[PBEsol] Σ67 (337)[1-10] symmetric tilt grain boundary in diamond-cubic Si (remark: not checked against measurements; a lower structure may exist; may depend on the cell's size): GB energy = 0.532 J m-2
[r²SCAN] Σ5 (210)[001] symmetric tilt grain boundary in bcc Nb (remark: this method missed its lab check): GB energy = 1.2 J m-2, excess volume per unit area = 0.17 Å
[PBEsol] hcp Ti (11-26)[1-100] symmetric tilt grain boundary (remark: the same calculation in r2SCAN missed its lab check; a lower structure may exist; may depend on the cell's size): GB energy = 0.700 J m-2
[PBEsol] the (41-51) twin boundary in WC-type MoP (remark: not checked against measurements): GB energy = 1.926 J m-2
[RPBE] Σ29 (520)[001] symmetric tilt grain boundary in CsCl-type RuAl (remark: not checked against measurements; a lower structure may exist): GB energy = 1.294 J m-2
[RPBE] asymmetric 90° grain boundary (1 -1 0)/(0 0 -1) in D023 Al3Zr (remark: not checked against measurements): GB energy = 0.89 J m-2
[RPBE] the Σ13 (510)[001] symmetric tilt grain boundary in fcc Rh (remark: the same calculation in r2SCAN missed its lab check): GB energy = 1.430 J m-2
[RPBE] the Σ11 (441)/(-2-25)[1-10] asymmetric tilt grain boundary in rock-salt TiN (remark: not checked against measurements): GB energy = 2.152 J m-2
[PBEsol] the Σ9 (7 7 10)/(-1 -1 14)[1-10] asymmetric tilt grain boundary in bcc Ta (remark: the same calculation in r2SCAN missed its lab check; may depend on the cell's size): GB energy = 1.503 J m-2
[RPBE] the Σ3 (774)/(558)[1-10] asymmetric tilt grain boundary in bcc W (remark: the same calculation in r2SCAN missed its lab check): GB energy = 2.213 J m-2
[RPBE] Σ27 (552)[1-10] symmetric tilt grain boundary in fcc Al (remark: the same calculation in r2SCAN missed its lab check): GB energy = 0.482 J m-2
[PBEsol] Σ59 (553)[1-10] symmetric tilt grain boundary in rock-salt TaC (remark: not checked against measurements): GB energy = 2.246 J m-2
[PBEsol] Σ17(530)[001] STGB in diamond-cubic C (remark: not checked against measurements): GB energy = 3.715 J m-2
[PBEsol] bcc Mo Σ33(714)[11-2] STGB (remark: the same calculation in r2SCAN missed its lab check): GB energy = 2.192 J m-2
[r²SCAN] Σ9(221)[1-10] symmetric tilt GB in fcc Ir (remark: this method missed its lab check): GB energy = 1.286 J m-2, excess volume per unit area = 0.30 Å
[RPBE] Σ9 (111)/(-1-15)[1-10] asymmetric tilt grain boundary in CsCl-type RhAl (remark: not checked against measurements): GB energy = 1.472 J m-2
[PBEsol] hcp Re (10-15)[1-210] symmetric tilt grain boundary (remark: the same calculation in r2SCAN missed its lab check; may depend on the cell's size): GB energy = 1.764 J m-2
[PBEsol] (43-74) twin boundary in TaN with the WC structure (remark: not checked against measurements; a lower structure may exist): GB energy = 3.338 J m-2
[r²SCAN] (20-21) twin boundary in WC-type WC (remark: not checked against measurements): GB energy = 2.757 J m-2, excess volume per unit area = -0.01 Å
[RPBE] Σ73 (981)[-111] symmetric tilt grain boundary in fcc Cu (remark: the same calculation in r2SCAN missed its lab check; a lower structure may exist; may depend on the cell's size): GB energy = 0.496 J m-2
[RPBE] asymmetric 48.9° grain boundary (1 -4 0)/(-10 -2 7) (Σ51) in CsCl-type IrAl (remark: not checked against measurements): GB energy = 1.42 J m-2
[RPBE] Σ21 (4-21)[11-2] symmetric tilt grain boundary in fluorite NiSi2 (remark: not checked against measurements): GB energy = 0.891 J m-2
[r²SCAN] asymmetric 64° grain boundary (-2 1 -15)/(6 -3 5) in D022 Al3Ti (remark: not checked against measurements): GB energy = 1.24 J m-2
[r²SCAN] Σ99 (557)[1-10] symmetric tilt grain boundary in rock-salt MgO (remark: not checked against measurements): GB energy = 2.384 J m-2, excess volume per unit area = 0.44 Å